Simulation summary

Rb2CaPbO4 in P2/m; GGA-PBEsol; hole mass (harmonic mean over directions) 1.350 m_e; shear modulus (Hill average) 40.74 GPa; Young's modulus (Hill average) 103.2 GPa; highest zone-centre vibration of the computed cell 447.8 cm⁻¹; Poisson's ratio (Hill average) 0.267; longitudinal speed of sound in a polycrystal 4.614 km/s
ordered Sn0.125Si0.875 in Cm, monoclinic, under biaxial strain of +1.6% in the (001) plane; HSE; lattice constant a 13.28 Å; lattice constant b 4.001 Å; lattice constant c 6.782 Å; density 2.955 g/cm³; mean distance to the nearest neighbour 2.391 Å; shortest distance from Sn to its first shell of neighbours 2.536 Å
Co4Ti3Ni in Im-3m, cubic; WC; net moment 0.1 μB/atom
GaAl3BAs5 in R3m, rhombohedral, under biaxial strain of -2.25% in the (0001) plane; HSE; volume 20 Å³/atom
TaCu3 in P63/mmc, hexagonal; PET-OMat-S (machine-learned potential); shear modulus (Hill average) 32.35 GPa; Young's modulus (Hill average) 90.91 GPa; elastic constant C11 189.8 GPa; elastic constant C12 171.6 GPa; elastic constant C13 107.3 GPa; elastic constant C33 289.7 GPa
RbAuS in Cmcm; GGA-PBEsol; lowest optical phonon at the zone centre (negative if imaginary) 31.26 cm⁻¹
ZnSb2 in Immm; HSEsol+SOC; computed band gap 0.0 eV
L12 Pt3In, +1.2% [001] uniaxial strain; PET-OMat-S (machine-learned potential); energy relative to the unstrained cell 0.735 meV/atom; uniaxial stress, positive in tension 1.210 GPa
Zr2CuSn in P4/mmm, tetragonal; GGA-PBEsol; elastic constant C13 107.5 GPa; elastic constant C33 162.9 GPa; elastic constant C44 86.31 GPa; Drude plasma energy (mean over directions) 4.613 eV; Drude plasma energy (in the basal plane) 4.912 eV; Drude plasma energy (along c) 3.948 eV
Ni2B in I4/mcm, tetragonal, under biaxial strain of +2% in the (001) plane; LAK; density of states within about 0.2 eV of the Fermi level 0.645 states/eV per atom
LiAlI4 in I-4, tetragonal; DD-r2SCANH; computed band gap 6.0 eV
Sc3Al2N5 in C2/m; r²SCAN; mean electron mass 0.36 m_e
Fe6Al3VSi2 in Cmmm, orthorhombic, +0.8% [001] uniaxial strain; PET-OMat-S (machine-learned potential); volume 11 Å³/atom
Sr3PN in Cm, monoclinic; GGA-PBEsol; computed band gap 0.5 eV
YCuSeTe in R-3m, rhombohedral; GGA-PBEsol; volume 27 Å³/atom
MoRh2Cu in I4/mmm; PET-MAD-S 1.6 (machine-learned potential); volume 14 Å³/atom
HfZrCN in R3m; rev-vdW-DF2; volume 12 Å³/atom
CaMg2Sb2 in P-3m1, at 8 GPa; PET-OMAD-S (machine-learned potential); bulk modulus 73 GPa
InAl2P2As in I-4m2; HSE; lowest optical phonon at the zone centre (negative if imaginary) 85.62 cm⁻¹
Zn3S2Te in Imm2; DFT-LDA (remark: without LO-TO splitting); top optical phonon 331 cm-1
NiAl7 in Fm-3m, cubic; GGA-PBEsol; phonon-limited resistivity at 300 K 10 μΩ cm
CaLaIr in I4mm, on the lattice of CaLaNi; BLYP (remark: doubtful); density of states within about 0.2 eV of the Fermi level 0.627 states/eV per atom; mean Fermi velocity 2.150 10⁵ m/s
InGeTe2 in R-3m, +1.5% biaxial strain in the (0001) plane; GGA-PBEsol (remark: without LO-TO splitting); top optical phonon 143 cm-1
CsRb4Cl5 in Immm; HSE12s; mean electron mass 0.43 m_e